Computed values

gaseous Fe(dmae)3, dmae: 2-dimethylaminoethoxo | PBE0-D3(BJ) | closest Fe-O separation between the central atom and its ligands 1.836 Å | longest Fe–O distance from central atom to ligand 1.879 Å | closest Fe-N separation between the central atom and its ligands 2.238 Å | longest Fe–N distance from central atom to ligand 3.837 Å | intrinsic atomic orbital charge on the central Fe 1.71 e | QTAIM atomic charge q(Fe) at the central atom 1.80 e